formula & space group & functional & mean electron mass [m_e] \\
\hline
NbTaSrCa$_{2}$BaO$_{9}$ & P3m1 & N12 & 0.95 \\